DFT results

According to PET-OMAD-S (machine-learned potential), TiSiC2 (P63mc, #186) has an atomic volume of 12 Å³/atom. At the SevenNet-0 (machine-learned potential) level, Ba2BiNbO6 (P4/mmm, #123) (external pressure of 7.5 GPa) shows an atomic volume of 15 Å³/atom. According to PET-OMat-S (machine-learned potential), AgSn2 (I4/mmm, #139) has an atomic volume of 24 Å³/atom. According to rigid-ion Morse (force field), SrCaTiSnO6 (I-4, #82) (biaxial ε∥ = -1%, (100) plane) has an atomic volume of 12 Å³/atom.